{"formula": "vapor-phase ligand metathesis of GaH(C2H5)2 with SiH4 giving GaH2(C2H5) and SiH3CH2CH3", "xc": "PW6B95-D3(BJ)//ωB97X-D3(BJ)", "remark": "not checked against measurements", "298 K reaction enthalpy [kJ mol⁻¹]": -11.5}